| Compound | Symmetry | System | Functional | Remark | Result |
|---|---|---|---|---|---|
| O(2×2)/Ru(0001) surface with hcp-site O at 1/4 ML coverage | - | N atom (bonded to 2 C and Hf; one of 2 alike) of intact adsorbed Hf(NEtMe)4, adsorbed at a surface density of 0.57 × 10¹⁴ per cm² | PBEsol ΔSCF on r2SCAN+rVV10 geometries | its lab check passed, but had no case like this | binding energy of the N 1s photoemission line (zero at the Fermi level, calibrated using one measured line) 398.00 eV |
| Pca2₁ Hf0.5Zr0.5O2 with an uncompensated oxygen-vacancy concentration of 1.56% of the O sublattice | - | biaxially strained (0%) (111) film, single Hf16Zr16O63 SQS, coherent polarization reversal, O-crossing path through Pbcm (cation planes traversed) | HSE06 on r2SCAN+rVV10 geometries | not checked against measurements | ferroelectric switching barrier 175.5 meV per formula unit |
| amorphous SiO2 slab bearing 1.4 free OH groups per square nanometer | - | recoil ejection of Si(OH) from the surface, entire Si(OH) fragment knocked perpendicularly away from the surface, initially held by 3 Si–O bonds with its Si atom 1.05 Å lower than the highest atom, lateral cell area 1.45 nm², 0 K | HSE06 on r2SCAN geometries | not checked against measurements; a learned potential made the glass | frozen-geometry removal energy E_rem of neutral Si(OH) 14.97 eV |
| near-interfacial V_O defect with one H atom added, a-ZrO2 on a-Al2O3 | - | depth in a-ZrO2 = 1.8 Å, relative to interface 1 | HSE06 hybrid DFT | one site in one model; not checked against measurements | energy gain on capture of a free H atom (positive if bound) without change of the charge state +1 3.31 eV; energy required to remove the H atom to a free atom, with the Fermi level at the CBM of amorphous ZrO2 2.79 eV |
| otherwise clean AlN(10-10) | - | reaction NH3(g) + C2H5* → NH2* + C2H6(g) (exchange with a surface group; the molecule's H atom bonds to the surface group's C atom, and the rest of the molecule stays on the surface) at a surface Al atom, a neighbouring N bears H, 1.23 nm² cell | transition-state theory on RPBE//r2SCAN+rVV10 | not checked against measurements | common logarithm of the reaction rate in s⁻¹ per open site under 1 Torr of reactant gas at 1100 °C 2.2; common logarithm of the reaction rate in s⁻¹ per open site under 1 Torr of reactant gas at 1350 °C 2.3; common logarithm of the reaction rate in s⁻¹ per open site under 1 Torr of reactant gas at 1600 °C 2.5; log10 surface reaction rate constant (s⁻¹, from the adsorbed state, 1100 °C) 8.0; log10 surface reaction rate constant (s⁻¹, from the adsorbed state, 1350 °C) 8.8; log10 surface reaction rate constant (s⁻¹, from the adsorbed state, 1600 °C) 9.4 |
| hydrogen interstitial defect in a-In-Zn-O, In/Zn = 1/5 | - | simulation cell of 150 atoms, sample ID 4, Fermi level at the conduction band bottom, energies vs. ½H2 | HSE06 hybrid DFT | a learned potential made the glass; the activation energy is too high, to judge by measurements | formation plus migration energy for long-range diffusion, from the lowest-energy site, charge state +1 -0.05 eV |
| Zr | P63/mmc | pure shear stress on the (0001) plane in the [1-100] direction | r2SCAN meta-GGA | not checked against measurements | engineering shear strain at peak shear stress 17.5 % |
| V_O near the GeO2/Ge(111) interface | - | interface 1, depth 3.0 Å into a-GeO2, 2 germanium neighbors | HSE06 hybrid DFT | one site in one model; not converged with the cell's size; this method missed its lab check | effective Hubbard correlation energy U of the defect at charge +1 -1.86 eV |
| monoclinic HfO2 | P21/c | C on O's site next to La on Hf's site, on the O site with 3 Hf neighbours at a mean 2.08 Å, net spin 2 μB at charge +1 and 1 μB at charge 0, in a metastable form at charge 0 | HSE06 hybrid DFT | it has rearranged away from the named sites; one charge is never the lowest (negative U); the host also self-traps holes; such energies were too low in their lab check | vertical emission energy for recombination of a valence band hole with the defect in charge state 0 1.81 eV; vertical valence-band-to-defect transition energy, initial charge +1 4.14 eV |
| the reaction (CH3)2NNH2* → CH3N(CH2)NH2* + H* on Ir(111) precovered with 1.9 hfac per nm² | - | 1.61 nm² cell, hfac: hexafluoroacetylacetonate | RPBE//rev-vdW-DF2 | any barrier to entering the layer is left out | transition-state energy referenced to the vapor-phase reactant 0.67 eV |
| C | Fd-3m | Si on C's site next to interstitial H, net spin 1 μB at charge 0 and 0 μB at charge -1, in a metastable form at charge -1 | HSE06 hybrid DFT | the pair isn't bound at some charges; such values missed their lab check | Franck–Condon shift d_FC in charge state 0, from the geometry of charge state -1 0.15 eV; Huang–Rhys S of the final charge state 0 after a vertical transition at the geometry of charge state -1 1.5; 1D effective phonon energy ħΩ, charge 0, 0/-1 CCD 101 meV; Franck–Condon shift d_FC in charge state -1, from the geometry of charge state 0 0.16 eV; Huang–Rhys S of the final charge state -1 after a vertical transition at the geometry of charge state 0 1.6; 1D effective phonon energy ħΩ, charge -1, 0/-1 CCD 101 meV |
| amorphous ternary oxide containing indium and zinc in a mole ratio of 1 to 2 | - | O atom (bonded to 1 In and 3 Zn; 3.02 Å from the defect) at an O vacancy (charge 0; the missing O was bonded to 2 In and 1 Zn; nearest metals Zn at 1.6 Å, In at 1.7 Å, In at 1.8 Å, In at 3.3 Å and Zn at 3.6 Å) | LAK on r2SCAN geometries | such values missed their lab check; a learned potential made the glass; the sign means little, as η is near 1 | C_Q (e²qQ/h) of ¹⁷O -2.27 MHz |
| h-BN | P63/mmc | Mg(B)–H(i) pair, at the measured lattice, charge +1, spin 1/2, about C1 symmetry, nucleus: H with 1 N at 1.02 Å and 1 Mg at 2.12 Å, part of the defect, 2.28 Å from the atom with the most spin | PBEsol on HSE06 geometries | - | ¹H isotropic hyperfine coupling constant 0.64 MHz; ¹H dipolar hyperfine coupling T (A∥ = a_iso + 2T) 3.32 MHz; Voronoi spin population of the atom 0.012 electrons |
| fragmentation of surface-bound Al(CH3CH(CH2)CH3)3F into Al(CH3CH(CH2)CH3)2F and CH3CH(CH2)CH3 adsorbates on the (110) face of RuAl with a mixed aluminum–ruthenium top layer | - | - | rev-vdW-DF2 | this method missed its lab check | activation barrier relative to the adsorbed reactant 0.30 eV |
| amorphous In-Ga-Zn oxide (In:Ga:Zn = 3:1:2) | - | O atom (bonded to 1 In, 2 Ga and 1 Zn; 2.49 Å from the defect) at an O vacancy with one H 2.3 Å away (charge -1; as H on metal; the missing O was bonded to 3 In and 1 Ga; the metals nearest to the vacant site are Ga at 1.8 Å, In at 2.1 Å, In at 2.3 Å, In at 2.7 Å and Zn at 3.0 Å) | r2SCAN meta-GGA | such values missed their lab check; a learned potential made the glass; the structure isn't a minimum in HSE06; it may ionize in a larger cell; metals trap two of the electrons, and in HSE06 such forms are almost never as stable as charge +1 | C_Q (e²qQ/h) of ¹⁷O -3.76 MHz; quadrupole asymmetry parameter η 0.78 |
| [Hf(OH)2(H2O)6]²⁺ + C7H6O3 = [Hf(C7H4O3)(H2O)6]²⁺ + 2 H2O (aqueous) | - | ligand, in any protonation state: salicylate | LC-ωPBE-D3(BJ)/SMD//B3LYP-D4 with no outer waters | not checked against measurements, and ωB97M-V/SMD's mean absolute error on binding constants is 9.3 log units | log K_eq at 25 °C 6.3 |